Calculated properties

[r2SCAN+rVV10] amorphous aluminum silicon oxynitride (Al₀.₅₅Si₀.₄₅O₁.₀₇N₀.₄₃₇) (remark: a learned potential made the glass): average Born dynamical charge of aluminum = 2.74 e, average Born dynamical charge of nitrogen = -2.16 e, average Born dynamical charge of oxygen = -1.86 e, average Born dynamical charge of silicon = 3.15 e
[DFT-r2SCAN] amorphous Fe56B27Ge11C6 (remark: a learned potential made the glass; this method failed its lab check): lattice thermal conductivity at 300 K = 0.72 W/mK